Computed values

Experiment gives GaAs (F-43m) an ionisation energy of 5.5 eV (photoemission threshold). We ran HSE06@PBE on 2H-GaAs(11-20) surface (film 6.0 angstroms in thickness) and found that its ionization potential is 5.68 eV. When GeSi3(100) surface (space group Fmm2, #42) (11.7 Å thick hydrogen-passivated film) is calculated with DFT (PBEsol), the ionization potential is 4.50 eV. We ran r²SCAN+rVV10 on an isolated sheet of H2CrO2 (space group Cmc2_1, #36) (2 layers thick) (remark: not the ground state) and found that its ionization potential is 2.74 eV. When MgSiN2(11-20) surface (space group P3m1, #156) (film 6.2 angstroms in thickness) is calculated with DFT (r2SCAN), the ionization potential is 5.13 eV.